Simulation summary

HfZrO4 (Pc), N on O's site next to Si on Hf's site, polar orthorhombic phase, Hf and Zr in alternate (001) planes, charge +2, at a 4-fold site of O, C1 symmetry; PBEsol at r2SCAN's lattice; d(N–O) at the defect: 1.363 angstrom; average distance between the defect Si atom and 3 neighboring O atoms: 1.665 angstrom